First-principles data

Within DFT-r2SCAN, the Mn₆Co₅Ge(010) surface (Cmmm, no. 65) (t_film = 12.1 Å) is found to have a surface energy of 2.47 J/m².

the PdZn₃(100) surface (I4/mmm, no. 139) (t_film = 9.2 Å) was studied in DFT-r2SCAN, where its surface energy equals 1.43 J/m².

The (100) surface of KAgF3 (Pnma) (6.2 Å film) was studied in PET-MAD-S 1.6 (machine-learned potential), where its surface energy equals 0.28 J/m².

Within PET-OMat-S (machine-learned potential), the (001) surface of FeAl (Imma) (4.1 Å film) is found to have a surface energy of 1.57 J/m².